Calculated properties

* NH$_4$⁺-assisted cleavage by F⁻ of the Ge–Si bond in a GeH$_2$(OH)-SiH$_3$ cluster representing SiGe in water, +3 explicit H2O, [preassociated etchant] = 1 M, direct path, no adduct, not the lowest found: LC-ωPBE-D3(BJ)/SMD//B3LYP-D4 (remark: this method missed its lab check; rough, as a constrained structure stands in for a saddle; ωB97M-V's barriers for Ge and SiGe are far above those from measured etch rates) Gibbs free energy barrier at 25 °C (largest rise from the reactants or any preceding minimum) 154.9 kJ/mol
* HF-mediated Si–N bond cleavage in the Si(NH$_2$)$_3$-NH$_2$ cluster model of SiN_x in water, 2 extra explicit H2O, [etchant] = 1 M, associative pathway: r2SCAN-D4/SMD//B3LYP-D4 (remark: this method missed its lab check; ωB97M-V's Si-N barriers are far below those from measured etch rates) Gibbs free energy barrier at 25 °C (largest rise from the reactants or any preceding minimum) 17.7 kJ/mol, log10 of the per-bond transition state theory rate in s⁻¹ at 25 °C in 1 M etchant 9.7
* Si–Si bond-breaking reaction of F⁻ with SiF$_3$-Si(SiH$_3$)(GeH$_3$)$_2$, a cluster model for SiGe, in water, 3 extra explicit H2O, [etchant] = 1 M, associative pathway: ωB97M-V/C-PCM//B3LYP-D4 (remark: this method missed its lab check) Gibbs free energy barrier at 25 °C (largest rise from the reactants or any preceding minimum) 49.5 kJ/mol, log10 of the per-bond transition state theory rate in s⁻¹ at 25 °C in 1 M etchant 4.1
* H$_3$PO$_4$-mediated Si–N bond breaking with H$_3$O⁺ participation in the Si(NHSiH$_3$)$_2$(OH)-NHSiH$_3$ cluster model of SiN_x in aqueous media, +3 explicit H2O, [etchant] = 1 mol/L, preassociated, alternative path 2 (not the lowest), associative: ωB97M-V/SMD//B3LYP-D4 (remark: this method missed its lab check; ωB97M-V's Si-N barriers are far below those from measured etch rates) Gibbs free energy barrier at 25 °C (largest rise from the reactants or any preceding minimum) 51.5 kJ/mol
* Zr–O bond cleavage in the zirconium silicate cluster model ZrF$_3$–OSi(OH)$_3$ by HF with H$_3$O⁺ in aqueous solution, 3 additional explicit water molecules, 1 M pre-associated etchant, alternative to the lowest pathway found, incoming group binds to the metal first: ωB97M-V/SMD//B3LYP-D4 (remark: this method missed its lab check; the metal has fewer neighbors than in many solids, so may react far more easily than its film; the metal may hold too few waters; ωB97M-V's barriers on metals are below measured ones; forms with a further bridge, which can be much lower, were left out) Gibbs free energy barrier at 25 °C (largest rise from the reactants or any preceding minimum) 28.2 kJ/mol
* the aqueous oxidation of the Si-Ge bond of SiH2(GeH3)-GeH3 (a cluster model of SiGe) by HO2⁻, 4 further explicit waters, etchant at 1 mol/L, multistep oxidation: ωB97M-V/C-PCM//B3LYP-D4 (remark: this method missed its lab check; ωB97M-V's barriers for Ge and SiGe are far above those from measured etch rates) Gibbs free energy barrier at 25 °C (largest rise from the reactants or any preceding minimum) 39.3 kJ/mol, log10 of the per-bond transition state theory rate in s⁻¹ at 25 °C in 1 M etchant 5.9
* attack of two HF molecules in water that cleaves the Si–O bond of Si(OSiH$_3$)(OH)F-OSiH$_3$ (a molecular model of SiO$_2$), associative mechanism, 3 additional explicit waters, preformed etchant complex at 1 mol/L: r2SCAN-D4/SMD//B3LYP-D4 (remark: this method missed its lab check) Gibbs free energy barrier at 25 °C (largest rise from the reactants or any preceding minimum) 43.8 kJ/mol, log10 k (Eyring, per bond, k in s⁻¹, 25 °C, 1 M preassociated etchant) 5.1
* H$_2$O$_2$/HF oxidation of the Ge-Ge bond in GeH(GeH$_3$)(OH)-GeH$_3$, a cluster model of germanium, in water, 3 additional explicit water molecules, 1 M preassociated etchant, stepwise oxidation: ωB97M-V/C-PCM//B3LYP-D4 (remark: this method missed its lab check; ωB97M-V's barriers for Ge and SiGe are far above those from measured etch rates) Gibbs free energy barrier at 25 °C (largest rise from the reactants or any preceding minimum) 135.0 kJ/mol, log10 k (Eyring, per bond, k in s⁻¹, 25 °C, 1 M preassociated etchant) -10.9
* GeH$_2$(SiH$_3$)–SiH$_3$ + H2O (aqueous Ge–Si cleavage, SiGe cluster model), alt. to lowest path found, direct mechanism with no adduct intermediate, pure H₂O, 2 additional explicit H₂O: LC-ωPBE-D3(BJ)/SMD//B3LYP-D4 (remark: this method missed its lab check; ωB97M-V's barriers for Ge and SiGe are far above those from measured etch rates) Gibbs free energy barrier at 25 °C (largest rise from the reactants or any preceding minimum) 226.6 kJ/mol
* aqueous cleavage of the Sn-O bond of Sn(OH)3-OGa(OH)2(H2O) (a cluster model of an oxide of In, Ga, Zn or Sn, such as IGZO or ITO) by water, hydrolytic cleavage in neat water with 3 additional explicit waters: ωB97M-V/C-PCM//B3LYP-D4 (remark: this method missed its lab check; the metal has fewer neighbors than in many solids, so may react far more easily than its film; the metal may hold too few waters; ωB97M-V's barriers on metals are below measured ones; forms with a further bridge, which can be much lower, were left out) Gibbs free energy barrier at 25 °C (largest rise from the reactants or any preceding minimum) 51.8 kJ/mol, log10 of the reaction rate per bond in 1/s from the Eyring equation for pure water at 25 °C 3.7
* Si–Sn bond cleavage in SiH$_2$(OH)-SnH$_3$ (a cluster model of SiGeSn) by HF$_2$⁻ in aqueous solution, 3 additional explicit H₂O, etchant at 1 mol L⁻¹, alternative pathway (direct, no adduct) rather than the lowest found: PBE0-D3(BJ)/SMD//B3LYP-D4 (remark: this method missed its lab check) Gibbs free energy barrier at 25 °C (largest rise from the reactants or any preceding minimum) 56.7 kJ/mol
* Si(OH)$_3$–Ge(GeH$_3$)$_3$ + H2O (aqueous Si–Ge cleavage, SiGe cluster model), in neat water with 3 additional explicit waters, associative route: PBE0-D3(BJ)/SMD//B3LYP-D4 (remark: this method missed its lab check; ωB97M-V's barriers for Ge and SiGe are far above those from measured etch rates) Gibbs free energy barrier at 25 °C (largest rise from the reactants or any preceding minimum) 63.5 kJ/mol, log10 of the reaction rate per bond in 1/s from the Eyring equation for pure water at 25 °C 1.7
* Mo–O bond cleavage in MoO$_2$(OH)-OMoO$_2$OH (a cluster model of MoO$_3$) by H$_2$PO$_4$⁻ in aqueous solution, explicit solvation by 3 further H2O, 1 mol dm⁻³ etchant, mechanism in which the metal first coordinates the new ligand: ωB97M-V/C-PCM//B3LYP-D4 (remark: this method missed its lab check; the metal has fewer neighbors than in many solids, so may react far more easily than its film; the metal may hold too few waters; ωB97M-V's barriers on metals are below measured ones; forms with a further bridge, which can be much lower, were left out) Gibbs free energy barrier at 25 °C (largest rise from the reactants or any preceding minimum) 34.6 kJ/mol, log10 of the per-bond transition state theory rate in s⁻¹ at 25 °C in 1 M etchant 6.7
* reaction of SiF$_3$–OSi(OH)$_3$ (model compound for SiO$_2$) with H$_3$PO$_4$ and the H$_3$O⁺ ion that cleaves the Si–O linkage in water, 3 extra explicit H2O, [preassociated etchant] = 1 M, associative alternative to the lowest-energy path found: LC-ωPBE-D3(BJ)/SMD//B3LYP-D4 (remark: this method missed its lab check) Gibbs free energy barrier at 25 °C (largest rise from the reactants or any preceding minimum) 60.0 kJ/mol
* aqueous oxidation of the Si-Sb bond of Si(OH)3-SbH2 (a cluster model of antimony-doped silicon) by peracetic acid, 3 further explicit waters, etchant at 1 mol/L, a third alternative to the lowest path found, multistep oxidation: LC-ωPBE-D3(BJ)/SMD//B3LYP-D4 (remark: this method missed its lab check; rough, as a constrained structure stands in for a saddle) Gibbs free energy barrier at 25 °C (largest rise from the reactants or any preceding minimum) 107.2 kJ/mol
* cleavage of the Si-H bond of Si(CH$_3$)$_3$-H (a cluster model of hydrogen-rich SiC or SiCO) by HF$_2$⁻ in aqueous solution, reactants plus 3 explicit H2O, etchant conc. 1 M, direct non-adduct route: DLPNO-CCSD(T)/CBS//B3LYP-D4 plus ωB97M-V/SMD solvation (remark: this method missed its lab check) Gibbs free energy barrier at 25 °C (largest rise from the reactants or any preceding minimum) 103.4 kJ/mol, log10 of the per-bond transition state theory rate in s⁻¹ at 25 °C in 1 M etchant -5.3
* reaction Si(SiH$_3$)(OH)$_2$-SiH$_3$ + F⁻ (Si-Si cleavage, aqueous, Si cluster model), etchant 1 mol dm⁻³, 1 additional explicit solvent water, associative mechanism: DLPNO-CCSD(T)/CBS//B3LYP-D4 plus ωB97M-V/SMD solvation (remark: this method missed its lab check; with so few waters the barrier may be far off) Gibbs free energy barrier at 25 °C (largest rise from the reactants or any preceding minimum) 21.6 kJ/mol, log10 of the per-bond transition state theory rate in s⁻¹ at 25 °C in 1 M etchant 9.0
* the aqueous oxidation of the Ge-Si bond of GeH3-SiH3 (a cluster model of SiGe) by H2O2 with NH3, 3 further explicit waters, etchant at 1 mol/L, its parts already together, multistep oxidation: PBE0-D3(BJ)/SMD//B3LYP-D4 (remark: this method missed its lab check; ωB97M-V's barriers for Ge and SiGe are far above those from measured etch rates) Gibbs free energy barrier at 25 °C (largest rise from the reactants or any preceding minimum) 73.8 kJ/mol, log10 k (Eyring, per bond, k in s⁻¹, 25 °C, 1 M preassociated etchant) -0.1
* Si-Ge bond breaking by F⁻(aq) in SiGe modeled as a SiH$_2$(OH)-Ge(SiH$_3$)$_3$ cluster, 3 extra explicit H2O, [etchant] = 1 M, associative pathway: ωB97M-V/C-PCM//B3LYP-D4 (remark: this method missed its lab check; ωB97M-V's barriers for Ge and SiGe are far above those from measured etch rates) Gibbs free energy barrier at 25 °C (largest rise from the reactants or any preceding minimum) 33.4 kJ/mol, log10 of the per-bond transition state theory rate in s⁻¹ at 25 °C in 1 M etchant 6.9
* reaction of Ge(OGeH$_3$)$_2$(OH)–OGeH$_3$ (model compound for GeO$_2$) with HF and the H$_3$O⁺ ion that cleaves the Ge–O linkage in water, associative mechanism, 3 additional explicit waters, preformed etchant complex at 1 mol/L: PBE0-D3(BJ)/SMD//B3LYP-D4 (remark: this method missed its lab check) Gibbs free energy barrier at 25 °C (largest rise from the reactants or any preceding minimum) 35.8 kJ/mol, log10 k (Eyring, per bond, k in s⁻¹, 25 °C, 1 M preassociated etchant) 6.5
* HCl attack on an Al(OH)$_2$(H$_2$O)-PH$_2$ cluster representing AlP with Al–P bond rupture in aqueous medium, 3 additional explicit water molecules, 1 M pre-associated etchant, alternative to the lowest pathway found, incoming group binds to the metal first: DLPNO-CCSD(T)/CBS//B3LYP-D4 plus ωB97M-V/SMD solvation (remark: this method missed its lab check; the metal has fewer neighbors than in many solids, so may react far more easily than its film; the metal may hold too few waters; ωB97M-V's barriers on metals are below measured ones) Gibbs free energy barrier at 25 °C (largest rise from the reactants or any preceding minimum) 54.2 kJ/mol
* Hf–O bond cleavage in the hafnium silicate cluster model HfF$_3$–OSi(OH)$_3$ by HF with H$_3$O⁺ in aqueous solution, 3 additional explicit water molecules, 1 M pre-associated etchant, alternative to the lowest pathway found, incoming group binds to the metal first: LC-ωPBE-D3(BJ)/SMD//B3LYP-D4 (remark: this method missed its lab check; the metal has fewer neighbors than in many solids, so may react far more easily than its film; the metal may hold too few waters; ωB97M-V's barriers on metals are below measured ones; forms with a further bridge, which can be much lower, were left out) Gibbs free energy barrier at 25 °C (largest rise from the reactants or any preceding minimum) 43.2 kJ/mol
* Si–O bond cleavage by H$_3$PO$_4$ in the low-k organosilicate cluster model Si(CH$_3$)(OH)$_2$-OSiH$_3$ in aqueous solution, no added explicit waters, c(etchant) = 1 mol dm⁻³, adduct-free direct pathway: ωB97M-V/SMD//B3LYP-D4 (remark: this method missed its lab check) Gibbs free energy barrier at 25 °C (largest rise from the reactants or any preceding minimum) 99.0 kJ/mol, log10 of the per-bond transition state theory rate in s⁻¹ at 25 °C in 1 M etchant -4.5, decimal logarithm of the second-order Eyring rate coefficient per bond in dm³ mol⁻¹ s⁻¹ at 25 °C and infinite dilution -4.5
* HF attack on an In(OH)$_2$(H$_2$O)-OIn(OH)$_2$(H$_2$O) cluster representing In$_2$O$_3$ with In–O bond rupture in aqueous medium, explicit solvation by 3 further H2O, 1 mol dm⁻³ etchant, mechanism in which the metal first coordinates the new ligand: ωB97M-V/SMD//B3LYP-D4 (remark: this method missed its lab check; the metal has fewer neighbors than in many solids, so may react far more easily than its film; the metal may hold too few waters; ωB97M-V's barriers on metals are below measured ones; forms with a further bridge, which can be much lower, were left out) Gibbs free energy barrier at 25 °C (largest rise from the reactants or any preceding minimum) 38.4 kJ/mol, log10 of the per-bond transition state theory rate in s⁻¹ at 25 °C in 1 M etchant 6.1
* Ge–H bond of the SiGe model cluster Ge(SiH$_3$)$_3$–H oxidized by aqueous H$_2$O$_2$ in the presence of HCl, 3 more explicit waters, c(etchant) = 1 mol/L, etchant preassembled, oxidation in one step: ωB97M-V/C-PCM//B3LYP-D4 (remark: this method missed its lab check; ωB97M-V's barriers for Ge and SiGe are far above those from measured etch rates) Gibbs free energy barrier at 25 °C (largest rise from the reactants or any preceding minimum) 125.7 kJ/mol, log10 k (Eyring, per bond, k in s⁻¹, 25 °C, 1 M preassociated etchant) -9.2
* Ge(GeH$_3$)$_2$(OH)-H + H$_2$O$_2$ reaction (Ge–H oxidation, aqueous, Ge cluster model), microsolvated by 3 additional H2O, etchant at 1 M, multistep oxidative route, not the lowest identified: ωB97M-V/SMD//B3LYP-D4 (remark: this method missed its lab check; ωB97M-V's barriers for Ge and SiGe are far above those from measured etch rates) Gibbs free energy barrier at 25 °C (largest rise from the reactants or any preceding minimum) 157.5 kJ/mol
* aqueous F⁻-assisted H$_2$O$_2$ oxidation of the Si-Si bond of SiHF$_2$-SiH$_3$, a cluster model for silicon, 3 additional explicit water molecules, 1 M preassociated etchant, stepwise oxidation: ωB97M-V/SMD//B3LYP-D4 (remark: this method missed its lab check) Gibbs free energy of activation ΔG‡ at 25 °C for the greatest climb from the reactants or any previously reached minimum (whether or not on the path) 63.5 kJ/mol, log10 k (Eyring, per bond, k in s⁻¹, 25 °C, 1 M preassociated etchant) 1.7
* H$_2$O$_2$/NH$_3$ oxidation of the Ge-Ge bond in GeH(GeH$_3$)$_2$-GeH$_3$, a cluster model of germanium, in water, 3 more explicit waters, c(etchant) = 1 mol/L, etchant preassembled, oxidation in one step: PBE0-D3(BJ)/SMD//B3LYP-D4 (remark: this method missed its lab check; ωB97M-V's barriers for Ge and SiGe are far above those from measured etch rates) Gibbs free energy barrier at 25 °C (largest rise from the reactants or any preceding minimum) 131.7 kJ/mol, log10 k (Eyring, per bond, k in s⁻¹, 25 °C, 1 M preassociated etchant) -10.3
* rupture of the Si–O linkage of Si(OSiH$_3$)$_2$(OH)-OH (a molecular model of SiO$_2$) in water on attack by HO$_2$⁻ (whose O–O linkage stays intact), 3 additional explicit water molecules, 1 M etchant, associative pathway, not the lowest path found: ωB97M-V/C-PCM//B3LYP-D4 (remark: this method missed its lab check) Gibbs free energy barrier at 25 °C (largest rise from the reactants or any preceding minimum) 70.9 kJ/mol
* HCl attack on an InCl$_2$(H$_2$O)-OIn(OH)$_2$(H$_2$O) cluster representing In$_2$O$_3$ with In–O bond rupture in aqueous medium, 3 additional explicit water molecules, 1 M pre-associated etchant, alternative to the lowest pathway found, incoming group binds to the metal first: LC-ωPBE-D3(BJ)/SMD//B3LYP-D4 (remark: this method missed its lab check; the metal has fewer neighbors than in many solids, so may react far more easily than its film; the metal may hold too few waters; ωB97M-V's barriers on metals are below measured ones; forms with a further bridge, which can be much lower, were left out) Gibbs free energy barrier at 25 °C (largest rise from the reactants or any preceding minimum) 44.4 kJ/mol
* H$_3$PO$_4$ attack on a Si(OH)$_3$-OSi(OH)$_3$ cluster representing SiO$_2$ with Si–O bond rupture in aqueous medium, etchant 1 mol dm⁻³, 1 additional explicit solvent water, associative mechanism: PBE0-D3(BJ)/SMD//B3LYP-D4 (remark: this method missed its lab check) Gibbs free energy barrier at 25 °C (largest rise from the reactants or any preceding minimum) 80.3 kJ/mol, log10 of the per-bond transition state theory rate in s⁻¹ at 25 °C in 1 M etchant -1.3
* the aqueous cleavage of the Si-Ge bond of Si(GeH3)(OH)F-GeH3 (a cluster model of SiGe) by water, 3 further explicit waters, in pure water, associative path: PBE0-D3(BJ)/SMD//B3LYP-D4 (remark: this method missed its lab check; ωB97M-V's barriers for Ge and SiGe are far above those from measured etch rates) Gibbs free energy barrier at 25 °C (largest rise from the reactants or any preceding minimum) 66.0 kJ/mol, log10 of the reaction rate per bond in 1/s from the Eyring equation for pure water at 25 °C 1.2